First-principles data

the study of a defect in HSE06 (with r²SCAN+rVV10's lattice and size correction) gives silicon on the aluminum site in tetragonal Al4GeSb2Te in I-42m, tetragonal a Si's donor level below the conduction-band bottom, by HSE06 of 0.38 eV, a defect's acceptor level by HSE06, above the valence-band top of 1.24 eV and a defect's deepest level by HSE06, from the nearer band edge of 0.38 eV.